First-principles data

compound  space group  system  theory  remark  result
zirconium diboride  P6/mmm, hexagonal  [0001](11-20) slip, d = 1.58 Å between the atomic planes on either side of the cut  PBEsol on r²SCAN geometries  not checked against measurements  unstable SFE with out-of-plane relaxation only 3644 mJ/m²
single Re atom on unsupported 1H-phase WSe₂ monolayer with one W atom removed  -  -  HSE06+rVV10 on r²SCAN+rVV10 geometries  the same calculation in r2SCAN+rVV10 missed its lab check; a second code binds it more weakly  E_b at the lowest-energy site, relative to the free atom (positive = bound) 12.36 eV
the reaction HF* → F* + H* on Al-terminated θ-CuAl2(001) precovered with 10.9 F per nm²  -  1.46 nm² cell  harmonic transition-state theory on RPBE//rev-vdW-DF2  the surface itself rearranges; the layer rearranges into a lower form than its reference; the layer has a lower arrangement that the search missed; the barrier may be too high, as the path starts above the reactants' lowest state; counts from the reactant's rearranged layer; the top may be too high, as its layer is in a higher form than the reactant's; the search may have missed a lower arrangement of the layer; may include a further rebuilding of the surface; the saddle is mainly another motion than the bond's breaking  base-10 logarithm of the forward reaction rate constant in s⁻¹ at 200 °C 5.6; base-10 logarithm of the forward reaction rate constant in s⁻¹ at 300 °C 7.2; base-10 logarithm of the forward reaction rate constant in s⁻¹ at 400 °C 8.3
α-quartz silicon dioxide  P3₂21, trigonal  defect pair of a vacancy on the O sublattice and a N-on-O substitution, charge -1, atom: N with 2 Si at 1.62 Å, part of the defect  PBEsol ΔSCF on r²SCAN geometries  such values missed their lab check  N 1s core-level binding energy shift relative to substitutional N on the O site in charge state -1 0.02 eV
β-Si3N4(0001) with 6.0 NH2 and 6.0 NH per nm²  -  etch step (*N)ZrF3 + H2O(g) → *NH + ZrF3(OH)(g) (H2O breaking the last Zr-N back bond; once the site has reacted with 2 HF; Zr in place of the reacting Si atom; the site also has a dative bond to *NH2), 1.50 nm² cell  RPBE//r²SCAN+rVV10  not checked against measurements  energy change on adsorption of the intact reactant (negative if bound) -0.03 eV; E(separated products) − E(separated reactants) -0.14 eV; ΔE_rxn from isolated reactants to adsorbed products (before desorption) -0.37 eV; energy required to desorb the volatile reaction product 0.23 eV
amorphous 2:1:3 indium-gallium-zinc oxide  -  Zn atom (bonded to 5 O at 1.94 to 2.24 Å), defect-free, melt-quenched sample 2  r²SCAN with semicore states  such values missed their lab check; a learned potential made the glass; the sign means little, as η is near 1  C_Q(⁶⁷Zn) 14.1 MHz
ScAl7N8  Cm  Ru on Sc's site, an ordered alloy  DFT-HSE06  -  shortest Ru–N separation, defect charge +3 1.84 Å; displacement of Ru from the lattice site in charge state +3 0.01 Å; shortest Ru–N separation, defect charge +2 1.85 Å; displacement of Ru from the lattice site in charge state +2 0.07 Å; shortest Ru–N separation, defect charge +1 1.91 Å; displacement of Ru from the lattice site in charge state +1 0.11 Å
exchange reaction Si(OCH₃)₄(g) + SiH₂Cl₂(g) → SiCl(OCH₃)₃(g) + SiH₂ClOCH₃(g)  -  -  PBE0-D3(BJ)//ωB97X-D3(BJ)  not checked against measurements; part of the path wasn't followed, so the barrier may be higher  enthalpy of activation at 298 K (singlet pathway, from separated reactants) 83.9 kJ mol⁻¹
gaseous WEtCl5  -  name: pentachloro(ethyl)tungsten  r²SCAN-D4//ωB97X-D3(BJ)  not checked against measurements  vertical IP 9.45 eV; AIE (cation rearranges) 7.42 eV; VEA 3.14 eV; EA (adiabatic) 3.49 eV; vertical electron detachment energy of the anion 3.60 eV
CO-covered Si-terminated NiSi₂(111)  -  simulation cell of 1.15 nm² in the surface plane  r²SCAN+rVV10//rev-vdW-DF2  not checked against measurements; at best metastable in rev-vdW-DF2  mean energy of adsorption per adsorbed species at 7.8 nm⁻² (more negative = stronger binding, zero = unbound) -0.38 eV; mean energy of adsorption per adsorbed species at 9.5 nm⁻² (more negative = stronger binding, zero = unbound) -0.37 eV
sinoite (disilicon dinitride oxide)  -  defect pair of an O-on-N antisite and an O-on-N antisite, charge -2, atom: Si with 2 O at 1.63 to 1.67 Å, 1 N at 1.74 Å and 1 Si at 2.25 Å, 1.4 Å from the defect  r²SCAN ΔSCF  such values missed their lab check; the frozen core may make Si's shifts 10 to 20% too large  change in silicon 2p binding energy from its perfect-crystal value -2.63 eV; initial-state component of the silicon 2p XPS chemical shift, referenced to the defect-free host -2.29 eV; ΔE_B(Si 2p) due to final-state effects (vs. the pristine host) -0.34 eV
bare W(110) surface  -  C atom (bonded to H, 2 C and Ru; C-C 1.42 to 1.47 Å, C-Ru 2.17 Å) of intact adsorbed Ru(EtCp)2, adsorption density 0.88 nm⁻²  PBEsol ΔSCF on r²SCAN+rVV10 geometries  its lab check passed, but had no case like this; partly dissociated, with a bond stretched by over 18%  C 1s core-level binding energy relative to E_F (calibrated against one experimental peak) 284.32 eV